An F atom (in F5W; bonded to W) of the adsorbed product of the step O-H* + WF6 → O-WF5* + HF on amorphous Al2O3 with 7.2 OH groups/nm² (adsorbed at an areal density of 0.90/nm²) was studied in r2SCAN ΔSCF on r2SCAN+rVV10 geometries (remark: not checked against measurements; one small patch, and a learned potential made the glass; the surface is metastable, as it has a lower form; the product may have lower forms), where its initial-state contribution to the fluorine 1s chemical shift from fluorine bonded to tungsten in WF6 vapour equals -2.09 eV. An F atom (bonded to Xe, and to Ti of the surface) of intact adsorbed XeF2 on clean anatase-TiO2(101) slab (adsorbed at an areal density of 0.86/nm²) was studied in r2SCAN ΔSCF on r2SCAN+rVV10 geometries (remark: not checked against measurements; at best metastable, as a reacted form is lower), where its initial-state contribution to the fluorine 1s chemical shift from fluorine bonded to xenon in XeF2 vapour equals 1.20 eV. An F atom (bonded to S; F-S 1.57 Å; one of 2 alike) of intact adsorbed SF4 on amorphous HfO2 with 6.7 OH groups/nm² (adsorbed at an areal density of 0.84/nm²) was studied in r2SCAN ΔSCF on r2SCAN+rVV10 geometries (remark: not checked against measurements; one small patch, and a learned potential made the glass), where its initial-state part of the F 1s shift (relative to F bonded to S in gaseous SF4, F-S 1.56 Å) equals -0.18 eV. An F atom (in F5W; bonded to W; F-W 1.88 Å) of the adsorbed product of the step WF6 → WF5* + F* on pristine GaN(10-10) (adsorbed at an areal density of 1.01/nm²) was studied in r2SCAN ΔSCF on r2SCAN+rVV10 geometries (remark: not checked against measurements; the product may have lower forms), where its initial-state contribution to the fluorine 1s chemical shift from fluorine bonded to tungsten in WF6 vapour equals -1.97 eV. Within r2SCAN ΔSCF on r2SCAN+rVV10 geometries, an F atom (in F4S, which has no bond to the surface; bonded to S; one of 2 alike) of reacted SF6 (split into F4S (with no bond to the surface) and 2 × F (on Si)) on (100) surface of Si0.5Ge0.5 with each dimer capped by OH at silicon and H at germanium, the groups alternating sides along the row (adsorbed at an areal density of 0.82/nm²) (remark: not checked against measurements; one random arrangement of the alloy; other products may be lower) is found to have an initial-state contribution to the fluorine 1s chemical shift from fluorine bonded to sulfur in SF6 vapour of 0.11 eV.